compound; system; theory; remark; stable charge with the Fermi level at the VBM of monoclinic HfO2 [e]; stable charge with the Fermi level at the CBM of monoclinic HfO2 [e]
near-interface V_O, monoclinic HfO2(001) on amorphous SiO2; site with 1 Hf and 1 Si neighbors in amorphous SiO2, 0.6 Å away from interface 2; r2SCAN; "one site in one model; shallow levels aren't counted"; 2; -1